{"compound": "GeB2Te", "space_group": "I-42d", "method": "r2SCAN meta-GGA", "optical dielectric constant calculated with r2SCAN": 11.27}
{"compound": "potassium tantalum niobium oxide K2TaNbO6", "space_group": "R3m", "method": "r2SCAN meta-GGA", "optical dielectric constant calculated with r2SCAN": 4.92}
{"compound": "Cd2ZnInGaAs2Se2S", "space_group": "Cm", "method": "r2SCAN meta-GGA", "optical dielectric constant calculated with r2SCAN": 8.35}
{"compound": "tantalum cobalt silicide TaCoSi", "space_group": "F-43m", "method": "r2SCAN meta-GGA", "optical dielectric constant calculated with r2SCAN": 17.98}
{"compound": "TlCu2SbS4", "space_group": "Ama2", "method": "r2SCAN meta-GGA", "optical dielectric constant calculated with r2SCAN": 8.48}
{"compound": "AgTeO3", "space_group": "P21/m", "method": "r2SCAN meta-GGA", "optical dielectric constant calculated with r2SCAN": 5.03}
{"compound": "NaCuMgSiS4", "space_group": "Pc", "method": "r2SCAN meta-GGA", "optical dielectric constant calculated with r2SCAN": 4.70}
{"compound": "lanthanum lutetium scandium oxide LaLuSc2O6", "space_group": "Pmc21", "method": "r2SCAN meta-GGA", "optical dielectric constant calculated with r2SCAN": 4.51}
{"compound": "yttrium copper telluride YCuTe2", "space_group": "P3m1", "method": "r2SCAN meta-GGA", "optical dielectric constant calculated with r2SCAN": 10.38}
{"compound": "BiTiVO6", "space_group": "P21212", "method": "r2SCAN meta-GGA", "optical dielectric constant calculated with r2SCAN": 6.14}
{"compound": "indium gallium selenide InGaSe3", "space_group": "Cc", "method": "r2SCAN meta-GGA", "optical dielectric constant calculated with r2SCAN": 7.10}
{"compound": "La2Hf2O5S2", "space_group": "I4/mmm", "method": "r2SCAN meta-GGA", "optical dielectric constant calculated with r2SCAN": 4.85}